First-principles data

TaVS$_4$ (space group #187) was studied in PBE+D3(BJ), where its energy of formation equals -1.1 eV/atom.

Within rev-vdW-DF2, W$_2$TiSnS$_8$ (space group #187) is found to have an energy of formation of -0.8 eV/atom.

In experiments on CdS (greenockite, P63mc), the formation enthalpy is -161.9 kJ/mol (298.15 K). cadmium sulfide (CdS) (space group #160) was studied in r2SCAN, where its energy of formation equals -0.8 eV/atom.

Yb$_3$SnO (space group #221) was studied in r2SCAN+rVV10, where its energy of formation equals -1.8 eV/atom.